First-principles data

Hf2NbVN4 [Cm] was studied in PBEsol, where its lowest zone-center optical phonon frequency (negative if imaginary) equals 126.9 cm^-1. NiRh7Pd2 [C2] was studied in HSE06 (remark: doubtful: the cell isn't fully relaxed), where its E_f equals 0.0 eV per atom. The (11-20) surface plane of rhombohedral LaFe intermetallic [R-3m, no. 166] (slab thickness = 3.9 Å) was studied in r2SCAN (remark: doubtful), where its surface energy per unit area equals 1.0 J/m2. Within HISS+SOC, a monoclinic Cs₂Zn₂STe₂(110) slab [C2/m, no. 12] (slab thickness = 4.1 Å) is found to have a calculated E_gap of 3.5 eV. Within HSE03, a (010)-oriented film of HfZr₃Nb intermetallic (about 14 Å thick, orientation given in the ordered crystal's axes, with scandium in place of the outermost zirconium) is found to have a calculated E_gap of 0.0 eV. Within r2SCAN, the (11-20) surface plane of trigonal MgLaAu₂Zn₂ intermetallic [P-3m1, no. 164] (slab thickness = 8.9 Å) is found to have a vacuum work function of 3.9 eV. monoclinic Zn₄HfSnO₈ (zinc hafnium tin oxide) [P2/m, no. 10] was studied in HSE06, where its calculated widest DOS gap near the Fermi level EF equals 3.420 eV and its calculated E_LUMO − E_HOMO equals 3.420 eV. The (001) surface of Fe3Si4 [C2/m] (4.4 Å film) was studied in r2SCAN (remark: doubtful), where its vacuum work function equals 4.3 eV. Substitutional Mg on the Ti site (site 1 of 3) in monoclinic ZrTi₃Pt₄Si₄ (zirconium titanium platinum silicide) [Pm, no. 6] (1-in-6 replacement) was studied in HSE06 (remark: doubtful: it includes the strain energy of another functional's geometry), where its substitution energy E_sub equals 1.6 eV. tetragonal Co₃ZnGa₂ intermetallic [P4/mmm, no. 123] was studied in HISS, where its volume per atom equals 11 A^3/atom. Substitutional Zr on the La site in rhombohedral La₂RuNi₃ intermetallic [R-3m, no. 166] (1-in-8 replacement) was studied in r2SCAN, where its density of states within about 0.4 eV of the Fermi energy equals 0.765 states/eV per atom. Within SevenNet-l3i5 (machine-learned potential), a neutral vacant S site (site 2 of 3) in monoclinic In₂Ga₂S₅Se [C2, no. 5] (relative to the pure elements, supercell of 30 atoms) is found to have a ΔEf of 0.9 eV. Within HISS, trigonal TiTaW intermetallic [P3m1, no. 156] is found to have a density of states within about 0.4 eV of the Fermi energy of 0.678 states/eV per atom. face-centered cubic Ir was studied in PBEsol, where its density of states within about 0.4 eV of the Fermi energy equals 0.887 states/eV per atom. The (110) surface plane of tetragonal Sr₃YZn₄ intermetallic [P4/mmm, no. 123] (slab thickness = 7.9 Å) was studied in HSE06 (remark: doubtful), where its density of states within about 0.2 eV of the Fermi energy equals 0.794 states/eV per atom. Within HSE06, the (001) surface of YGaF6 [Fm-3m] (4.1 Å film) is found to have an electron affinity (EA) of 3.4 eV. Nb substituting for Mg in post-perovskite MgGeO3 [Cmcm] (1 in 6) was studied in mBJ (remark: doubtful: the moment doesn't fit the electron count, so bands are partly filled on this k-mesh), where its total spin moment per cell equals 2.028 μ_B and its maximum atom-resolved spin moment equals 1.845 μ_B. Within PBEsol, a (0001)-oriented film of AcAt₃ (approximately 12 Å thick) is found to have an electron affinity (EA) of 3.2 eV. A 2D slab of orthorhombic ScTeI [Pmmn, no. 59] (N = 3 layers) was studied in LDA, where its electron affinity (EA) equals 4.7 eV. Within GAM, InAlGa2P3Sb [Pm] is found to have an E_f of -0.1 eV per atom. La2PoTe [P4/mmm] was studied in PET-MAD-S 1.6 (machine-learned potential), where its ΔE_mix vs. Fm-3m LaPo and Fm-3m LaTe equals 18.27 meV per atom. Within MS0, rhombohedral Y₈Sb₃Te₄S [R-3m, no. 166] is found to have a density of states within about 0.4 eV of the Fermi energy of 0.405 states/eV per atom. The (10-10) surface plane of trigonal SrAgCu₂Sb₂ (strontium silver copper antimonide) [P-3m1, no. 164] (slab thickness = 11.4 Å) was studied in HISS (remark: doubtful: it includes the strain energy of another functional's geometry), where its surface energy per unit area equals 0.8 J/m2. Within LDA, the (010) surface plane of orthorhombic YAlN₂ (yttrium aluminum nitride) [Pna2₁, no. 33] (slab thickness = 14.0 Å) is found to have an electron affinity (EA) of 2.1 eV.